r²SCANh run on GaAl5B2N8 (P3m1) finished: calculated minimum direct band gap = 4.656 eV